Simulation summary

At the r²SCAN level, O interstitial segregant at the (103)[010] symmetrical tilt grain boundary in C11b-type WSi2 (interstitial site of lowest energy, 1 impurity atom per 1.00 nm²) (remark: not checked against measurements) shows a segregation energy from an interstitial site in bulk WSi2 (negative if bound) of -1.55 eV.